Simulation summary

orthorhombic PtSi, tin dopant on a silicon site, 25% Sn substitution by vdW-DF-cx -> N(E) within ~0.4 eV of E_F 0.269 states/eV per atom
In3NAsSb (P3m1), neutral N vacancy, 24-atom cell by PBE -> N(E) within ~0.4 eV of E_F 0.292 states/eV per atom
hexagonal TiMoTe4 (P-6m2, No. 187), antimony dopant on a tellurium site (next to 3 Mo), 6.25% Sb substitution by vdW-DF-C09 -> N(E) within ~0.4 eV of E_F 0.525 states/eV per atom
cubic Li2AuCd (Fm-3m, No. 225) by r2SCAN -> N(E) within ~0.4 eV of E_F 0.283 states/eV per atom
Si3C (P-4m2), Ga substituting for Si (next to 4 Si), under +1.2% of biaxial strain in the (001) plane, 1 in 24 by rev-vdW-DF2 -> N(E) within ~0.4 eV of E_F 0.164 states/eV per atom
rhombohedral Li4Rh2ZnPb (R3m, No. 160), neutral lithium vacancy (site 4 of 4), 32-atom supercell by LDA -> N(E) within ~0.4 eV of E_F 0.353 states/eV per atom
L10 PtPd, lead dopant on a platinum site, biaxial ε_∥ = -0.5% on (001), 25% Pb by SCAN (remark: doubtful) -> N(E) within ~0.4 eV of E_F 0.903 states/eV per atom
orthorhombic TaWMoP3 (Amm2, No. 38), neutral antisite tungsten on the tantalum sublattice, 30-atom supercell by LDA -> N(E) within ~0.4 eV of E_F 0.407 states/eV per atom
tetragonal Ni2CuAl3 (P4mm, No. 99), neutral antisite nickel on the copper sublattice, 24-atom supercell by vdW-DF-cx -> N(E) within ~0.4 eV of E_F 0.366 states/eV per atom
hexagonal TiB2 by PBE -> N(E) within ~0.4 eV of E_F 0.135 states/eV per atom, unscreened plasma energy averaged over polarisation directions 3.625 eV, intraband plasma frequency ω_p (E ∥ ab) 3.714 eV, c-axis Drude plasma frequency 3.439 eV, bulk resistivity × MFP, directional mean 22.19 10⁻¹⁶ Ω m², ρ_0λ within the basal plane 20.42 10⁻¹⁶ Ω m²
trigonal TaSi3C4 (P3m1, No. 156), indium dopant on a silicon site (site 2 of 3), 1 of 12 replaced by PBEsol (remark: doubtful) -> N(E) within ~0.4 eV of E_F 0.247 states/eV per atom
monoclinic PdNi3Si4 (Pm, No. 6) by r2SCAN -> N(E) within ~0.4 eV of E_F 0.265 states/eV per atom